Calculations on Ni diffusion by exchange with a vacancy in hexagonal Ta2AlC in No. 194 (replacing aluminum, with an aluminum-site vacancy as its partner) with RPBE on r2SCAN geometries (remark: the same calculation in r2SCAN missed its lab check; a lower path may be missing; diffusion in real samples may be far faster) yield an activation energy of diffusion with equilibrium vacancies, referenced to bulk Al of 3.48 eV. With HSE06, we obtain for Si incorporated on the Zn sublattice in cubic MgZn7Se8 in No. 216 (ordered alloy, 24g Wyckoff site, 4-fold Se coordination, average bond length 2.46 Å) (remark: a further charge may be stable) a highest stable charge state of 2 e and a lower end of the stable charge-state range of 0.00 e. With r2SCAN+rVV10, we obtain for a single In adatom on Si(100)-(2×1), with one OH and one H on each dimer, and every OH on the same side of the row (remark: may depend on the cell and k-mesh) a shortest interatomic distance to O at the equilibrium adsorption site (lowest in energy) of 2.55 angstrom, a zad − z_top(clean) at the lowest-energy site of -0.57 angstrom and an adatom local spin magnetic moment, magnitude, by Hirshfeld analysis at the energetically most favourable site of 0.00 μB. Calculations on Ir incorporated on the Zn sublattice in wurtzite ZnO (charge +2, spin 1/2, about Cs symmetry, nucleus: Ir with 5 O at 1.92 to 2.07 Å, part of the defect and with the most spin) with r2SCAN on HSE06 geometries (remark: sensitive to the k-mesh) yield a local spin population from Voronoi analysis of 0.596 electrons. With LAK on r2SCAN geometries, we obtain for a Zn atom (neighbours O at 1.94 and 1.97 Å; H at 1.64 Å; nearest metal Zn at 2.45 Å; 1.45 Å from the defect) at an O vacancy holding one H (charge 0; as H on metal; the missing O was bonded to 1 In and 2 Zn; nearest metals Zn at 1.5 Å, Zn at 2.2 Å, In at 2.3 Å, Ga at 3.0 Å and Zn at 3.4 Å) in low-density a-InGaZnO4 (ρ = 5.53 g/cm³) (remark: a learned potential made the glass; it may ionize in a larger cell; this form is never the stable one in HSE06) a l = 0 component of the spin population in the atom's PAW augmentation sphere of 0.035 electrons, a spin-up minus spin-down p occupancy of the atom's PAW sphere of 0.060 electrons and a d-orbital spin population in the atom's PAW sphere of 0.016 electrons. Calculations on atomic H coadsorbed with a pre-existing F adlayer (14.8 atoms nm⁻²) on Si-terminated Mo3Si(110) (slab area 1.35 × 10⁻¹⁴ cm² per cell) with optB88-vdW//rev-vdW-DF2 (remark: the same calculation in rev-vdW-DF2 missed its lab check on clean surfaces; the surface itself rearranges; the layer rearranges into a lower form than its reference; may include a further rebuilding of the surface) yield a ΔEf (vs. H2(g)) of -0.19 eV and an adsorption energy difference from the bare surface (positive if weaker) of -0.16 eV. Calculations on Ag on Zr's site in HfZrO4 in P21 (an ordered alloy) with r2SCAN with HSE06 band edges (remark: less sure for a partly filled d or f shell; the host's gap may be too narrow) yield a (2-/3-) CTL above the VBM of 2.94 eV and a (2-/3-) CTL below the CBM of 2.76 eV. With HSE06-D3(BJ)//r2SCAN+rVV10, we obtain for the reaction Al* + 3 F* + 3 H(Me2amd)(g) → Al vacancy + Al(Me2amd)3(g) + 3 HF(g) (Me2amd = N,N'-dimethylacetamidinate) at a top Al atom (originally bonded to 3 F and 3 O) on surface-fluorinated α-Al2O3(0001), 10.2 F nm⁻² (reconstructed surface, 1.37 nm² cell) (remark: r2SCAN+rVV10 missed its lab check on which materials etch; the surface has many rebuilt forms, and lower ones may exist) an overall reaction energy, normalized per atom removed of 5.29 eV. With r2SCAN, we obtain for oxygen vacancy near the Si4O5N2/Si(001) interface (1.3 Å into the Si from interface 2, total charge +1, reaction: Si-H-Si → Si-Si + H on a nearby anion) (remark: one path at one site in one model; not checked against measurements) an ETS − EIS of 1.40 eV. Calculations on Si incorporated on the Sn sublattice in tetragonal rutile SnO2 (total spin moment of 1 μB in the +1 charge state and 0 μB in the 0 charge state) with DD-r2SCAN + one-dimensional multiphonon theory with HSE06 coupling (remark: the carrier changes its orbital on the way; other routes probably dominate; such values missed their lab check badly, and real capture can be far faster) yield an electron capture cross-section σn at 300 K via direct multiphonon emission, defect charge q = +1 before capture of 1.6e-22 cm². Calculations on I2(a) → 2 I(a) over W(110) with optB88-vdW//rev-vdW-DF2 (remark: the same calculation in rev-vdW-DF2 missed its lab check; no saddle, as the path falls straight to the products; a reactant or product has no intact minimum) yield a barrier along the proposed path, relative to the gas-phase reactant of -2.29 eV. Calculations on As incorporated on the Se sublattice in paraguanajuatite (Bi2Se3) (6c site, 3-fold coordinated by bismuth, average site–Bi distance 2.85 Å) with r2SCAN+rVV10 with HSE06 band edges (remark: spin-orbit coupling matters here, and is left out; a charge may not be stable; an unsure finite-size correction; this method missed its lab check) yield a (5+/-) CTL above the VBM of 0.12 eV and a (5+/-) CTL below the CBM of 0.68 eV. With HISS, we obtain for As_Ga point defect near the interface of a coherent In0.5Ga0.5As epilayer on InP(001) (8.1 Å into the In0.5Ga0.5As from interface 1, at a site bonded to 4 As, Fermi level at the VBM of In0.5Ga0.5As, against grey As and α-Ga) (remark: one site in one model; a hybrid's energy for a metal is a doubtful reference; not checked against measurements) a formation energy (q = +2) of 1.53 eV, a formation energy (q = +1) of 1.84 eV and a formation energy (q = 0) of 2.48 eV. Calculations on S-doped AlAs (F-43m, 3.4×10²⁰ cm⁻³, 1.56% of As sites substituted) (neutral dopants on a regular lattice, r2SCAN cell of the dopant-free crystal, SOC off) with LAK on r2SCAN geometries (remark: the same calculation in HSE06 missed its lab check) yield a rigid-band conductivity effective mass of the pure host at the same free-electron density of 0.404 m₀ and a ħω_p (unscreened, undoped host in the RBA, equal electron density) of 1.08 eV. With PBEsol on r2SCAN geometries, we obtain for a Na interstitial in hexagonal Ti2AlC in No. 194 (remark: not checked against measurements; a structure wasn't relaxed in its final electronic state; it pushes an atom of Al off its site) a solution energy of Na relative to bulk Na of 3.55 eV. With HSE06 ΔSCF on r2SCAN+rVV10 geometries, we obtain for a Zr atom (bonded to 3 N and C, and to 3 N of the surface) of intact adsorbed ZrCp(NMe2)3 on bare β-Si3N4(0001) (coverage 0.67 per nm²) (remark: not checked against measurements; the surface is metastable, as it has a lower form; partly dissociated, with a bond stretched by over 18%; less sure, as electrons probably drifted into a level that the hole pulls down; less sure for a transition metal in a compound) a Zr 3d5/2 CLS relative to gas-phase ZrCp(NMe2)3 reference (Zr bonded to 3 N and 5 C) of 1.80 eV.